Ca3AsCl3 (Pm-3m), on the lattice of Ca3PCl3 by LDA -> bulk modulus B_0 52 GPa
GaAs by PBEsol -> average electron effective mass 0.03 m_e [experiment: electron mass = 0.07 m_e (300 K)]
MgZn2SSe2 (I-4m2) by PBE -> volume 23.4 Å³ per atom
MoSi2 (P6422), cell parameters taken from CrSi2 by r2SCAN (remark: doubtful: the gap is so narrow that the bands may be crossed or inverted) -> computed bandgap 0.05 eV